BaCa<sub>2</sub>F<sub>6</sub> (P-3m1, no. 164), P3m1 order with 17% unlike pairs; GGA-PBEsol; formation energy: -3.9 eV atom⁻¹
BaAl<sub>2</sub>ZrO<sub>6</sub> (P4/mmm, no. 123); GGA-PBEsol; formation energy: -3.0 eV atom⁻¹